DD-r²SCANH with spin-orbit coupling gives ordered Hg0.25Zn0.75O (C2) an excess of the least direct gap over the band gap by DD-r2SCANH of 0.08 eV.
r²SCAN+rVV10 gives Ta2Zr4BeBr12(100) surface (P-1) an ionization potential of 4.03 eV.
r2SCAN meta-GGA predicts that Hf3Mg2Li2B10 (P3m1) has a volume of 11.0 Å³ per atom.
DFT-LDA predicts that NbSc4Ge3(100) surface (I4/mcm) has a surface energy of 1.82 J/m².
DD-r²SCANH with spin-orbit coupling predicts that ZrSiO4 (I41/amd) has an excess of the least direct gap over the band gap by DD-r2SCANH of 0.29 eV.
r2SCAN meta-GGA gives Co2MnSi2(0001) surface (P-3m1) a surface energy of 1.56 J/m².
r2SCAN meta-GGA predicts that the (0001) surface of LiMgB15C3N12 (P-3) has a surface energy of 0.06 J/m².
r2SCAN meta-GGA predicts that KAs3O6 (P21) has an electron self-trapping energy of 0.75 eV, a depth of the self-trapped electron's level of 2.62 eV and a self-trapping energy of an electron on a metal or metalloid of 0.75 eV.
r2SCAN meta-GGA predicts that ordered Mg0.8Zn0.2S (P21) has a net moment of 0.00 μB per atom.
r2SCAN meta-GGA gives Hf3AsN3(0001) surface (P-31m) a surface energy of 0.99 J/m².
r²SCAN+rVV10 gives Sn2Ca3Se5(112) surface (I4/mmm) a surface energy of 0.53 J/m².
DFT-LDA gives Mg3Ag5 (P-4m2) a computed band gap of 0.00 eV.